Computed values

a single W adatom on Cu(100) with Mn in a quarter of its top layer / PBEsol (remark: the same calculation in r2SCAN+rVV10 missed its lab check on metal adatoms; the adatom is metastable, as it's lower once it enters or rearranges the surface; functionals disagree on its spin; the added element's arrangement is assumed) / atomic adsorption energy with respect to the isolated atom (negative means binding) -5.495 eV